## IrRh5Al8 [#10], +0.75% biaxial strain in the (001) plane
DFT (r2SCAN) results
first-shell Al bond distance (max.): 3.112 Å
lattice strain Δd/d_0 of the (001) planes: -0.616 %

## SnGe3Pb6 [#160]
DFT (r2SCAN) results
mean atomic volume: 35.2 Å3/atom